DFT results

According to DFT (r2SCAN), Ta2FePdSn2 (space group I-42d) has a zz component of the Sn electric-field-gradient tensor in its principal axis system of 2.41 ×10²¹ V/m² and an asymmetry parameter η of the Sn EFG tensor of 0.98.